Computed values

NbVGeC (P63mc) was studied in DFT (r2SCAN), where its mass density equals 7.26 g/cc, its formation energy with respect to competing phases equals 34 meV per atom, its atomization energy per atom equals 6.19 eV atom⁻¹ and its electronic DOS g(E_F) equals 0.46 per eV per atom.

Within DFT (r2SCAN), Sm3Mg2In (P4/mmm, No. 123) is found to have a mass density of 5.99 g/cc, a formation energy with respect to competing phases of 27 meV per atom and an electronic DOS g(E_F) of 1.01 per eV per atom.

Within DFT (r2SCAN), Y7Rh3 (P6_3mc, No. 186) is found to have a mass density of 5.94 g/cc, a formation energy with respect to competing phases of 6 meV per atom, an atomization energy per atom of 5.12 eV atom⁻¹ and an electronic DOS g(E_F) of 0.62 per eV per atom.

Measurements on ThC (Fm-3m) find a density of 10.67 g/cm³ (NaCl type, x-ray) and a cohesive energy of 7.35 eV per atom (cubic, atomization energy from thermochemical data at 298 K). rock-salt thorium monocarbide was studied in DFT (r2SCAN), where its mass density equals 10.51 g/cc, its atomization energy per atom equals 7.19 eV atom⁻¹ and its electronic DOS g(E_F) equals 0.395 per eV per atom.

Al2SnTe (I-42d, No. 122) was studied in DFT (r2SCAN), where its mass density equals 4.11 g/cc, its formation energy with respect to competing phases equals 78 meV per atom and its atomization energy per atom equals 3.34 eV atom⁻¹.

In experiments on CsNdHgSe3 (Cmcm), the density is 6.219 g/cm³ (orthorhombic, 153 K, calculated from X-ray cell). Within r2SCAN+rVV10, CsNdHgSe3 (Cmcm, No. 63) is found to have a mass density of 6.13 g/cc and a formation energy with respect to competing phases of -16 meV per atom.

As measured, Ba2SiTe4 (P21/m) has a density of 5.2 g/cm³ (monoclinic, calculated from lattice parameters, X-ray). Within DFT (r2SCAN), Ba2SiTe4 (P21/m) is found to have a mass density of 5.05 g/cc, a formation energy with respect to competing phases of -4 meV per atom and an atomization energy per atom of 3.83 eV atom⁻¹.

Within DFT (r2SCAN), MgAuGa (P-62m, No. 189) is found to have a mass density of 9.11 g/cc, a formation energy with respect to competing phases of -34 meV per atom, an atomization energy per atom of 3.11 eV atom⁻¹ and an electronic DOS g(E_F) of 0.27 per eV per atom.

Cu5Zn2Ge (I4/mmm, No. 139) was studied in revTPSS, where its mass density equals 8.90 g/cc and its electronic DOS g(E_F) equals 0.26 per eV per atom.

Na6CdGe2 (C2/m, No. 12) was studied in DFT (r2SCAN), where its mass density equals 2.81 g/cc, its formation energy with respect to competing phases equals -8 meV per atom, its atomization energy per atom equals 1.85 eV atom⁻¹ and its electronic DOS g(E_F) equals 0.03 per eV per atom.

Within DFT (PBEsol), Lu2AgHg (Fm-3m, No. 225) is found to have a mass density of 12.25 g/cc, a formation energy with respect to competing phases of 1 meV per atom and an electronic DOS g(E_F) of 0.68 per eV per atom.

BeSnAsP (Cc) was studied in r2SCAN+rVV10, where its mass density equals 4.66 g/cc, its formation energy with respect to competing phases equals 2 meV per atom and its atomization energy per atom equals 3.77 eV atom⁻¹.

Within r2SCAN+rVV10, Ag2CuSbSe4 (I-42m, No. 121) is found to have a mass density of 5.88 g/cc, a formation energy with respect to competing phases of 58 meV per atom, an atomization energy per atom of 3.14 eV atom⁻¹ and an electronic DOS g(E_F) of 0.12 per eV per atom.

Cu2MoO5 (C2/m, No. 12) was studied in r2SCAN+U, where its mass density equals 4.69 g/cc and its formation energy with respect to competing phases equals 28 meV per atom.

Within r2SCAN+D4, Cd2O(OH)2 (P-3m1, No. 164) is found to have a mass density of 5.95 g/cc and a formation energy with respect to competing phases of 31 meV per atom.

SrMg3GeN4 (Cm, No. 8) was studied in DFT (r2SCAN), where its mass density equals 4.07 g/cc, its formation energy with respect to competing phases equals 65 meV per atom and its atomization energy per atom equals 4.16 eV atom⁻¹.

Within DFT (r2SCAN), YbHg2 (P6/mmm) is found to have a mass density of 13.03 g/cc and a formation energy with respect to competing phases of -6 meV per atom.

Within DFT (r2SCAN), MnTi2S6 (P-3m1, No. 164) is found to have a mass density of 3.18 g/cc, a formation energy with respect to competing phases of 1 meV per atom and an atomization energy per atom of 4.63 eV atom⁻¹.

Within DFT (r2SCAN), ZnTi3N2 (P6_3/mmc, No. 194) is found to have a mass density of 5.53 g/cc, a formation energy with respect to competing phases of 43 meV per atom, an atomization energy per atom of 5.59 eV atom⁻¹ and an electronic DOS g(E_F) of 0.38 per eV per atom.

NdZnAsO (P4/nmm, No. 129) was studied in hybrid DFT (HSE06), where its mass density equals 6.72 g/cc and its formation energy with respect to competing phases equals -78 meV per atom.

CoPbSi (F-43m, No. 216) was studied in DFT (r2SCAN), where its mass density equals 9.32 g/cc, its formation energy with respect to competing phases equals 684 meV per atom, its atomization energy per atom equals 3.71 eV atom⁻¹ and its electronic DOS g(E_F) equals 0.48 per eV per atom.

ZrNbP (Pnma) was studied in DFT (r2SCAN), where its mass density equals 6.97 g/cc, its formation energy with respect to competing phases equals -86 meV per atom, its atomization energy per atom equals 6.37 eV atom⁻¹ and its electronic DOS g(E_F) equals 0.45 per eV per atom.

Within DFT (r2SCAN), CaGaSn (P6_3/mmc, No. 194) is found to have a mass density of 4.95 g/cc, a formation energy with respect to competing phases of -20 meV per atom, an atomization energy per atom of 3.31 eV atom⁻¹ and an electronic DOS g(E_F) of 0.09 per eV per atom.

InSnSb (Imm2, No. 44) was studied in r2SCAN+rVV10, where its mass density equals 7.23 g/cc, its formation energy with respect to competing phases equals 137 meV per atom, its atomization energy per atom equals 2.94 eV atom⁻¹ and its electronic DOS g(E_F) equals 0.40 per eV per atom.

Experimentally, BiFeO3 (R3c) has a density of 8.33 g/cm³ (rhombohedral R3c, powder, X-ray density, XRD Rietveld). rhombohedral BiFeO3 (R3c) was studied in DFT (r2SCAN), where its mass density equals 8.34 g/cc, its formation energy with respect to competing phases equals 8 meV per atom and its atomization energy per atom equals 4.57 eV atom⁻¹.

Bi2SeS2 (R3m) was studied in r2SCAN+rVV10, where its mass density equals 6.88 g/cc, its formation energy with respect to competing phases equals 17 meV per atom and its atomization energy per atom equals 3.22 eV atom⁻¹.

Within r2SCAN+rVV10, Th3In (Pm-3m, No. 221) is found to have a mass density of 11.18 g/cc, a formation energy with respect to competing phases of -12 meV per atom, an atomization energy per atom of 5.59 eV atom⁻¹ and an electronic DOS g(E_F) of 0.95 per eV per atom.

Experiment gives NiSi2 (Fm-3m) a density of 4.83 g/cm³. NiSi2 (Fm-3m) was studied in DFT (PBEsol), where its mass density equals 4.88 g/cc, its formation energy with respect to competing phases equals -44 meV per atom and its electronic DOS g(E_F) equals 0.29 per eV per atom.

Within DFT (r2SCAN), MgZnAl2 (Cmcm) is found to have a mass density of 3.42 g/cc, a formation energy with respect to competing phases of 41 meV per atom, an atomization energy per atom of 2.62 eV atom⁻¹ and an electronic DOS g(E_F) of 0.32 per eV per atom.

Within r2SCAN+rVV10, Ba4P2O (Cmce, No. 64) is found to have a mass density of 4.74 g/cc, a formation energy with respect to competing phases of -14 meV per atom and an atomization energy per atom of 4.41 eV atom⁻¹.

Within DFT (r2SCAN), Mn3Co3Ga2 (Pmmm, No. 47) is found to have a mass density of 7.82 g/cc, a formation energy with respect to competing phases of 40 meV per atom, an atomization energy per atom of 3.89 eV atom⁻¹ and an electronic DOS g(E_F) of 0.53 per eV per atom.

YRh2B2C (I4/mmm, No. 139) was studied in DFT (r2SCAN), where its mass density equals 7.42 g/cc, its formation energy with respect to competing phases equals -4 meV per atom, its atomization energy per atom equals 6.49 eV atom⁻¹ and its electronic DOS g(E_F) equals 0.34 per eV per atom.